M-phase (P21/c) ZrO₂ (001) film with 6 layers of metal ions and vacuum on both sides, NH-for-O exchange at a coverage of 2 per 27 Å² on each surface by r²SCAN on r²SCAN+rVV10 geometries (remark: not checked against measurements; sensitive to the arrangement of H) => magnitude of the difference between its faces' vacuum levels 0.00 eV
monoclinic HfO2 [P21/c], B on Hf's site, charge 0, spin 1/2, about C1 symmetry, nucleus: O with 3 Hf at 2.08 to 2.19 Å and 1 O at 2.19 Å, 2.19 Å from the atom with the most spin by PBEsol on HSE06 geometries => isotropic ¹⁷O hyperfine coupling a -39.6 MHz, axial ¹⁷O hyperfine coupling b (A∥ = a + 2b) -48.5 MHz, quadrupole coupling eQVzz/h of ¹⁷O -5.19 MHz, net spin on the atom (in its Voronoi cell) 0.314 electrons
TaC [No. 225], germanium diffusing by the vacancy mechanism, substitutional on the C site, paired with a C vacancy, chemical potentials limited by the elemental phases or spontaneous vacancy formation, competing compounds neglected by r2SCAN meta-GGA (remark: this method missed its lab check; diffusion in real samples may be far faster) => activation energy of diffusion with equilibrium vacancies (Ta-rich) 3.73 eV, activation energy of diffusion with equilibrium vacancies (C-rich) 4.36 eV
V_N–H complex near the Si(001)/Si₃N₄ interface, in the silicon, 0.1 Å away from interface 1 by HSE06 hybrid DFT (remark: one site in one model) => net spin moment (charge state +1) 1 μB, length of the H atom's shortest bond, to Si (charge state +1) 1.51 Å, intrinsic atomic orbital (IAO) charge of the H atom (charge state +1) -0.20 e, largest Hirshfeld spin of one atom, on Si (charge state +1) 0.26 μB
fluorinated bixbyite In₂O₃(111) with 3.4 F/nm², reaction In* + 3 F* + 2 Zn(C2H5)2(g) → In vacancy + InF(C2H5)2(g) + 2 ZnF(C2H5)(g) at a top In atom (originally bonded to 3 O and 3 F), cell area 1.78 nm² by ωB97M-V//r²SCAN+rVV10 (remark: r2SCAN+rVV10 missed its lab check on which materials etch) => overall reaction energy per atom removed 5.49 eV
single Sc atom on freestanding 1H-phase NbS₂ monolayer with two S vacancies on opposite faces at nearest sites by rev-vdW-DF2 (remark: not checked against measurements; a trap on the path costs more to leave) => barrier to pass through the sheet from where it lands 1.79 eV
α-cristobalite SiO₂(101) slab bearing 4.9 single silanols (≡Si-OH) per square nanometer of surface, band of the Si-O stretch of OH bonded to Si (mixed with the motion of the slab's own bonds; one mode per cell) at the reacting site after the step O-Hf(C5H5)(NMe2)2* → O-HfH(C5H5)(NMe2)* + MeN=CH2 (earlier: HfCp(NMe2)3 binds at O-H and loses NMe2 as HNMe2), simulation cell of 1.6 nm² by DFT (PBEsol) (remark: such values missed their lab check in r2SCAN+rVV10; the product may have lower forms) => harmonic wavenumber 897 cm-1
surface dissociation step TiBr₂* + * → TiBr* + Br* on N/Ti-terminated TiN(100) by harmonic transition-state theory on rev-vdW-DF2 (remark: this method missed its lab check on barriers) => log10 of the forward rate constant in s⁻¹ (200 °C) -2.6, log10 of the forward rate constant in s⁻¹ (300 °C) 0.1, log10 of the forward rate constant in s⁻¹ (400 °C) 2.0, log10 of the backward rate constant in s⁻¹ (300 °C, per site at unit coverages) 11.4
polar orthorhombic (Pca21) HfO2 with Y on 3.12% of the cation sites, Sc on 3.12% of the cation sites and compensating vacancies on 1.56% of the O sites, stress-free, one quasi-random Hf30YScO63 cell, uniform polarization reversal with oxygen crossing the cation planes, through Pbcm by r²SCAN+rVV10 (remark: this method missed its lab check; real films switch at far lower fields) => intrinsic coercive field from the path's steepest slope (forward) 18.5 MV/cm, intrinsic coercive field from the path's steepest slope (backward) 18.0 MV/cm
gas-phase DEA channel Ru(O₂CH)₂ + e⁻ → Ru(O₂CH)⁻ + O₂CH by r²SCAN-D4//ωB97X-D3(BJ) (remark: not checked against measurements) => thermochemical threshold energy at 0 K 3.22 eV
reaction Si2* → 2 Si* on Si-terminated MnP-type RhSi(011) (axes b < a < c) by harmonic transition-state theory on r²SCAN+rVV10//rev-vdW-DF2 (remark: the same calculation in rev-vdW-DF2 missed its lab check on barriers) => log10 of the forward rate constant in s⁻¹ (200 °C) 11.5, log10 of the forward rate constant in s⁻¹ (300 °C) 11.7, log10 of the forward rate constant in s⁻¹ (400 °C) 11.8, log10 of the backward rate constant in s⁻¹ (300 °C, per site at unit coverages) 7.4
La_Zn at the 180° domain wall parallel to (21-30) in hexagonal wurtzite ZnO, IDB* inversion domain boundary, kinks every 2½ unit cells, wall step by motion of these kinks, defect charge +1, 1 defect per 89 Å² of wall by r²SCAN+rVV10 => shortest bond of La (at its best place at the wall) 2.24 Å, Bader charge of La (at its best place at the wall) 2.07 e, shortest bond of La (in its preferred domain) 2.25 Å, Bader charge of La (in its preferred domain) 2.06 e
amorphous InGaZnO₄ cooled from the melt at 3 K/ps, O atom (bonded to 4 In; to 4 In and 1 Zn without the defect; 2.56 Å from the defect) at an O vacancy holding two H (charge +2; as one H on metal and a hydroxyl; the missing O was bonded to 2 In and 1 Ga; nearest metals Ga at 1.9 Å, In at 2.0 Å, In at 2.3 Å, Ga at 3.3 Å and Zn at 3.6 Å) by r2SCAN meta-GGA (remark: not checked against measurements; a learned potential made the glass; without the cell's charged background, about 0.2 eV higher per unit of positive charge; with the core hole its sign may differ) => initial-state O 1s binding-energy shift (relative to its element's mean in the defect-free film) 0.19 eV, initial-state O 1s binding-energy shift (relative to the same atom without the defect) 0.12 eV
Ir(acac)2 adsorbed on Al/Ir-terminated IrAl(110), acac: acetylacetonate by rev-vdW-DF2 => shortest bond from adsorbate Ir to surface Ir 2.52 Å, shortest bond from adsorbate O to surface Al 1.78 Å, shortest bond from adsorbate C to surface Ir 2.19 Å, shortest bond from adsorbate C to surface Al 2.54 Å, Ir-C bond length within the adsorbate 2.05 Å, longest C-C bond length within the adsorbate 1.54 Å
Mn-substituted polar orthorhombic HfO₂ with Mn on 3.12% of cation sites and 1.56% of the O sites vacant to compensate it, zero pressure, single Hf₃₁MnO₆₃ SQS realization, uniform (no nucleation or domain walls) switching through the tetragonal phase by r2SCAN meta-GGA (remark: not checked against measurements) => switching barrier 71.8 meV per formula unit, energy of the reversed state relative to the start, with the dopants left in place 10.8 meV per formula unit, spontaneous polarization (half the charge switched along c) 48.5 μC/cm²
the gas-phase reaction [GaH2(NEt2)]2 → 2 GaH2(NEt2) by a collision-limit estimate on ωB97M(2)//PBE0-D3(BJ) (remark: not checked against measurements) => log10 of an upper bound on the high-pressure rate constant in s⁻¹ (200 °C) -0.7, log10 of an upper bound on the high-pressure rate constant in s⁻¹ (300 °C) 3.0, log10 of an upper bound on the high-pressure rate constant in s⁻¹ (400 °C) 5.6